Simulation summary

Task: estimate the ωB97M-V//r2SCAN+rVV10 result for CoCp(CO)2 adsorbed on α-quartz SiO2(0001) with 9.7 geminal silanols per nm² (adsorbed without dissociation, 0.70/nm²) (remark: the same calculation in r2SCAN+rVV10 missed its lab check).
Answer: adsorbate binding energy E_b (more negative = stronger binding) -0.54 eV

Task: estimate the rev-vdW-DF2 result for Si2Cl6 adsorbed on Si/Ti-terminated Ti5Si3(0001) (remark: this method missed its lab check; the program warned about an electronic state; some starts fell apart, so it may be short-lived).
Answer: adsorption energy ΔE_ads (exothermic negative) -1.15 eV and formation energy referenced to gas-phase HCl, SiH4 and H2 -5.89 eV

Q: What does HSE06-D3//r2SCAN+rVV10 give for atomic Cl adsorbed on a free monolayer of h-BN (surface concentration 0.74E14 cm-2) (remark: not checked against measurements)?
A: The adsorbate binding energy E_b (more negative = stronger binding) is -0.51 eV and the adsorption energy relative to ½ Cl2 is 0.80 eV.

Task: estimate the rev-vdW-DF2 result for F-precovered Mo(110) (7.1 F per nm²) with adsorbed CH3OH (A = 1.12 nm²) (remark: this method missed its lab check on clean surfaces).
Answer: adsorption energy ΔE_ads (exothermic negative) -0.93 eV and weakening of adsorption relative to the clean surface (positive if weaker) -0.09 eV

Task: estimate the RPBE//rev-vdW-DF2 result for SiH3F adsorbed on Si-terminated Mo5Si3(110) (remark: the same calculation in rev-vdW-DF2 missed its lab check).
Answer: adsorption energy ΔE_ads (exothermic negative) -0.63 eV and formation energy referenced to gas-phase HF, SiH4 and H2 -1.61 eV

Q: What does RPBE-D3//r2SCAN+rVV10 give for MoCl5 precursor or reactant on an unpassivated α-MoO3(010) surface (adsorbed without dissociation, 0.77/nm²) (remark: not checked against measurements; the gap nearly closes, so it's sensitive to the cell and method)?
A: The adsorbate binding energy E_b (more negative = stronger binding) is -0.62 eV.

Q: What does optB88-vdW//rev-vdW-DF2 give for Co(acac)2 adsorbed on Co/Si-terminated CoSi(100) precovered with 15.4 Si per nm² (1.56 nm² cell, acac: acetylacetonate) (remark: the same calculation in rev-vdW-DF2 missed its lab check on clean surfaces; the surface itself rearranges; the layer is metastable)?
A: The adsorption energy ΔE_ads (exothermic negative) is -2.51 eV and the weakening of adsorption relative to the clean surface (positive if weaker) is 0.52 eV.

Q: What does rev-vdW-DF2//r2SCAN+rVV10 give for CF2/Si(100)-(2×1)-H (one H bonded to each dimer atom) (adsorbed without dissociation, 0.85/nm²) (remark: not checked against measurements; at best metastable, as a reacted form is lower in r2SCAN+rVV10)?
A: The adsorbate binding energy E_b (more negative = stronger binding) is -0.16 eV.